Simulation summary

With HSEsol, we obtain for MgSn3O4 in C2/m (remark: doubtful) a m_e* of 0.66 m₀. Calculations on Br2 I1 Na1 in P63/mmc, hexagonal with HSE06 hybrid DFT yield a m_e* of 0.43 m₀. Calculations on Be1 Cl3 Cs1 in C2/m, monoclinic with r2SCAN+D3(BJ) yield a m_e* of 0.43 m₀. Calculations on Cl2 F1 Rb1 in Cm, monoclinic with DFT-LDA yield a m_e* of 1.05 m₀.